| Crystal | Case | Theory | Remark | Result |
|---|---|---|---|---|
| *CH$_3$COH → *CH$_3$CO + *H over Rh(111) | - | harmonic transition-state theory on rev-vdW-DF2 | this method missed its lab check on barriers | log10 of the forward rate constant in s⁻¹ (200 °C) 10.0; log10 of the forward rate constant in s⁻¹ (300 °C) 10.5; log10 of the forward rate constant in s⁻¹ (400 °C) 10.9; log10 of the backward rate constant in s⁻¹ (300 °C, per site at unit coverages) 4.9 |
| surface step CH$_3$CHC(O)CHC* + O* → CH$_2$CHC(O)CHC* + OH* on the (0001) face of ruthenium | - | harmonic transition-state theory on rev-vdW-DF2 | this method missed its lab check on barriers | log10 of the forward rate constant in s⁻¹ (200 °C, per site at unit coverages) -1.1; log10 of the forward rate constant in s⁻¹ (300 °C, per site at unit coverages) 1.4; log10 of the forward rate constant in s⁻¹ (400 °C, per site at unit coverages) 3.2; log10 of the backward rate constant in s⁻¹ (300 °C, per site at unit coverages) 3.5 |
| surface step CH$_3$C(O)$_2$CHC(CH$_3$)O* + O* → CH$_3$C(O)$_2$CHC(CH$_2$)O* + OH* on the (111) face of molybdenum | - | harmonic transition-state theory on rev-vdW-DF2 | this method missed its lab check on barriers | log10 of the forward rate constant in s⁻¹ (200 °C, per site at unit coverages) 7.7; log10 of the forward rate constant in s⁻¹ (300 °C, per site at unit coverages) 8.5; log10 of the forward rate constant in s⁻¹ (400 °C, per site at unit coverages) 9.2; log10 of the backward rate constant in s⁻¹ (300 °C, per site at unit coverages) 10.9 |
| CH$_3$OH* → CH$_3$* + OH* on Ir(111) precovered with 13.6 F atoms/nm² | 1.03 nm² surface supercell | harmonic transition-state theory on optB88-vdW//rev-vdW-DF2 | the same calculation in rev-vdW-DF2 missed its lab check on clean surfaces' barriers; only an estimate, as no saddle converged | log10 of the forward rate constant in s⁻¹ (200 °C) -1.1; log10 of the forward rate constant in s⁻¹ (300 °C) 1.3; log10 of the forward rate constant in s⁻¹ (400 °C) 2.9; log10 of the backward rate constant in s⁻¹ (300 °C, per site at unit coverages) 6.6 |